DFT results

AlN(10-10) with NH2 on every surface Al and H on every surface N, one per atom, reaction N-AlMe(OiPr)* + NH3 → N-Al(NH2)(OiPr)* + CH4 (co-reactant's ligand exchange; following N-H* + AlMe2(OiPr) → N-AlMe(OiPr)* + CH4; the grafted Al is bonded to one N and one NH2 of the surface), 0.93 nm² simulation cell by RPBE//r2SCAN+rVV10 (remark: r2SCAN+rVV10 missed its lab check on barriers; a lower path may exist) -> E_a from the adsorbed state 2.12 eV, E_TS relative to separated reactants 2.10 eV, E_a,rev (from adsorbed products) 2.78 eV
Cl-terminated Si(100)-(2×1), one Cl per surface dimer atom, reaction Cl* + B2H6 → H* + B2H5Cl, 1.18 nm² periodic slab model by optB88-vdW//r2SCAN+rVV10 (remark: r2SCAN+rVV10 missed its lab check on barriers) -> activation barrier relative to the adsorbed state 1.86 eV, E_TS relative to the separated reactants 1.61 eV
α-cristobalite SiO2(101) with 4.9 single silanols per nm², etch step (*O)2SiF2 + HBr(g) → (*O)SiBrF2 + *OH (HBr breaking the Si-O back bond; once the site has reacted with 1 HF), 1.63 nm² cell by r2SCAN+rVV10 (remark: this method missed its lab check on barriers) -> E_a (from the adsorbed state) 1.53 eV, TS energy relative to isolated reactants 1.09 eV, E_a (reverse) 0.84 eV
TiN(111), with a full layer of O in the places of the next N, and H on one O in three, reaction O-H* + Ru(EtCp)(NC4H4) → O-Ru(NC4H4)* + EtCpH (Ru(EtCp)(NC4H4) = (ethylcyclopentadienyl)(pyrrolyl)ruthenium), 0.93 nm² cell by r2SCAN+rVV10 (remark: this method missed its lab check on barriers; the path was followed in a higher electronic state) -> activation barrier relative to the adsorbed state 2.44 eV, E_TS relative to the separated reactants 1.09 eV
β-Si3N4(0001) surface with 6.0 NH2/nm² and 6.0 NH/nm², reaction N-H* + SiH(NMe2)3 → N-Si(NMe2)3* + H2 (first ligand exchange), 1.50 nm² simulation cell by ωB97M-V//r2SCAN+rVV10 (remark: r2SCAN+rVV10 missed its lab check on barriers) -> E_a from the adsorbed state 2.15 eV, E_TS relative to separated reactants 1.46 eV, E_a,rev (from adsorbed products) 1.73 eV
H-Ge(111) surface with each top Ge atom singly terminated, etch step (*Ge)GeHCl2 + HF(g) → *GeH + GeHCl2F(g) (HF breaking the last Ge-Ge back bond), lateral cell size: 1.25 nm² by HSE06-D3(BJ)//r2SCAN+rVV10 with a ωB97M-V cluster correction (remark: r2SCAN+rVV10 missed its lab check on barriers) -> E_a (from the adsorbed state) 2.29 eV, TS energy relative to isolated reactants 2.06 eV, E_a,rev (from adsorbed products) 2.05 eV
clean Si0.5Ge0.5(001)-(2×1), coherently strained to the Si lattice constant (−2.0%), reaction PH3(g) → PH2* + H* (dissociative adsorption) at the two atoms of one dimer (bare Si and bare Si), 2.36 nm² simulation cell by RPBE//r2SCAN+rVV10 (remark: r2SCAN+rVV10 missed its lab check on barriers; one random arrangement of the alloy) -> E_a from the adsorbed state 0.83 eV, E_TS relative to separated reactants 0.10 eV, energy barrier of the reverse step 1.71 eV
GaN(10-10) with NH2 on every surface Ga and H on every surface N, one per atom, reaction N-H* + HfCl4 → N-HfCl3* + HCl (first ligand exchange), 0.99 nm² simulation cell by r2SCAN+rVV10 (remark: this method missed its lab check on barriers; a higher saddle may lie on the way) -> E_a from the adsorbed state 0.94 eV, E_TS relative to separated reactants -1.52 eV, E_a,rev (from adsorbed products) 0.47 eV, effective energy barrier including the desorption step (largest climb from any state to any later state) 2.19 eV
a-HfO2 slab with 6.7 surface OH per nm², reaction C2H5O* + H* → EtOH at a full inhibitor layer of ethanol (bound by EtOH + OH* → C2H5O* + H2O; 5.9 per nm²), 1.19 nm² periodic slab model by ωB97M-V//r2SCAN+rVV10 (remark: r2SCAN+rVV10 missed its lab check on layers' densities and losses; one patch of a glass that a learned potential made) -> activation energy barrier 0.62 eV, ΔE_rxn (adsorbed products) 0.15 eV, energy of reaction to the separated products 1.12 eV, E_des of the gaseous product 0.97 eV